According to GFN1-xTB (tight binding), NbW2MoS8 [Pmm2] (-1% (010) biaxial strain) has a density of states within about 0.4 eV of the Fermi level of 0.292 states/eV per atom, an energy relative to the unstrained cell of 1.946 meV/atom and a mean in-plane stress, positive in tension of -2.019 GPa.